DFT results

Within r2SCAN+rVV10, V3Te2Br4 (P-3m1) is found to have a net magnetic moment of 0.00 μB/atom.

LiMgHf2B5 (R-3m) was studied in DFT (r2SCAN), where its net magnetic moment equals 0.00 μB/atom.

Ir3Si (I4/mcm) was studied in BEEF-vdW, where its net magnetic moment equals 0.00 μB/atom.

Within DFT (r2SCAN), C15 ThMg2 is found to have a net magnetic moment of 0.00 μB/atom.

Within r2SCAN+rVV10, enargite-type copper thiophosphate is found to have a net magnetic moment of 0.00 μB/atom.

Within r2SCAN+rVV10, LiMgPtGa (P-3m1) is found to have a net magnetic moment of 0.00 μB/atom.

Within DFT (r2SCAN), silver trifluoride (P2_1/c) is found to have a net magnetic moment of 0.00 μB/atom.

Li7BiS2 (C2/m) was studied in r2SCANh, where its net magnetic moment equals 0.00 μB/atom.

AgIn3Sb2Te2 (P-4m2) was studied in r2SCAN+rVV10, where its net magnetic moment equals 0.00 μB/atom.

Within DFT (r2SCAN), Nb4WSi3 (I4/mcm) is found to have a net magnetic moment of 0.00 μB/atom.

BTe (P6_3/mmc) was studied in r2SCAN+rVV10, where its net magnetic moment equals 0.00 μB/atom.

Within r2SCANh, PtTa7Nb7WO40 (Cm) is found to have a net magnetic moment of 0.00 μB/atom.

Within DFT (r2SCAN), BaHfTi7O3N7 (I4/mmm) is found to have a net magnetic moment of 0.00 μB/atom.

MgBe3TeSe3 (Pmn2_1) was studied in DFT (r2SCAN), where its net magnetic moment equals 0.00 μB/atom.

Within r2SCAN+rVV10, skutterudite Sn3Ir2Se3 (R-3) is found to have a net magnetic moment of 0.00 μB/atom.

Ag8HgV7F48 (P21/m) was studied in DFT (r2SCAN) (remark: the magnetic order is undecided), where its net magnetic moment equals 0.02 μB/atom.

Within DFT (r2SCAN), CaAu3Al7 (R-3c) is found to have a net magnetic moment of 0.00 μB/atom.

Within DFT (r2SCAN), PdCu2Zn (P4/mmm) is found to have a net magnetic moment of 0.00 μB/atom.

CaCu5V2O12 (Pn-3) was studied in DFT (r2SCAN), where its net magnetic moment equals 0.05 μB/atom.

Ti3VO4 (Pm-3n) was studied in DFT (r2SCAN), where its net magnetic moment equals 0.07 μB/atom.

Ba3(P2S6)S (P6_3) was studied in r2SCAN+rVV10, where its net magnetic moment equals 0.00 μB/atom.

Within DFT (r2SCAN), Cs2H (P4_2/mnm) is found to have a net magnetic moment of 0.27 μB/atom.

Zn23Be2S24 (Cm) was studied in DFT (r2SCAN), where its net magnetic moment equals 0.00 μB/atom.

Within r2SCAN+U+rVV10, CuO2 (Pnnm) is found to have a net magnetic moment of 0.00 μB/atom.

Within DFT (r2SCAN), Mg2Co12Ni8AlB6 (F-43m) is found to have a net magnetic moment of 0.63 μB/atom.

MgTaNbO6 (P-42_1m) was studied in DFT (r2SCAN), where its net magnetic moment equals 0.00 μB/atom.

La12CuMg5Pt5TaO36 (P-1) was studied in DFT (r2SCAN), where its net magnetic moment equals 0.00 μB/atom.

Within DFT (r2SCAN), ordered Hg0.2Zn0.8S (I-4) is found to have a net magnetic moment of 0.00 μB/atom.

Within hybrid DFT (HSE06), LuSI (Pmmn) is found to have a net magnetic moment of 0.00 μB/atom.

Within DFT (r2SCAN), Tl31In(P2O7)8 (P3) is found to have a net magnetic moment of 0.00 μB/atom.

Within r2SCAN+U, CsNiO2 (I-42d) is found to have a net magnetic moment of 0.00 μB/atom.

Within DFT (r2SCAN), Li2PdS (F-43m) is found to have a net magnetic moment of 0.00 μB/atom.